Computed values

platinum nickel phosphide Pt₅NiP [P4/mmm], copper incorporated on the nickel sublattice (Cu_Ni), 1-in-4 replacement by PET-OMat-S (machine-learned potential) → ΔE_sub -0.35 eV